Computed values

At the hybrid DFT (HSE06) level, H6LuRh (space group R-3m, #166) shows a calculated energy gap of 1.67 eV.

At the hybrid DFT (HSE06) level, Cu7Nb6 (space group R-3m, #166) shows a calculated energy gap of 0.00 eV.

According to HSE06+D3(BJ), C4H4GaI3N2 (space group P-1, #2) (+1.6% biaxial strain in the (001) plane, other dimensions held) has a calculated energy gap of 3.35 eV.

At the DFT-LDA level, MgSnZn (space group P6_3/mmc, #194) shows a calculated energy gap of 0.00 eV.

According to DFT (PBEsol), Sc4Te3S4 (space group C2/m) (on the lattice of Y4Te3S4) has a calculated energy gap of 0.99 eV.

At the HSE06+D3(BJ) level, C7H11NO5 (space group P-1, #2) (remark: doubtful: the cell may not be fully relaxed) shows a calculated energy gap of 3.85 eV.

At the DFT (PBEsol) level, Pb3S5SnZn (space group R3m, #160) (on the lattice of Pb3CdSnS5) (remark: doubtful: the gap is so narrow that the bands may be crossed or inverted) shows a calculated energy gap of 0.06 eV.

At the hybrid DFT (HSE06) level, Cu2S4SiSr (space group I-4, #82) shows a calculated energy gap of 2.68 eV. In experiments on Cu2S4SiSr (trigonal), the band gap is 3.04 eV.

According to optB88-vdW, C5H5I3Zr (space group P2_1/m, #11) (at 1.5 GPa) has a calculated energy gap of 2.21 eV.

At the DD-r2SCANH level, Li3NaO4 (space group P1, #1) (Cm order) (remark: doubtful: the cells may differ in a second way, such as a distortion that only some of them made, so their differences needn't come from the stated change) shows a calculated energy gap of 6.50 eV.

According to DFT (PBEsol), Hf2Nb7C6 (space group P1) has a calculated energy gap of 0.00 eV.

At the PBE0-1/3 level, S8Sn3Ti (space group P3m1, #156) (-2% uniaxial strain along [1-100]) shows a calculated energy gap of 2.57 eV.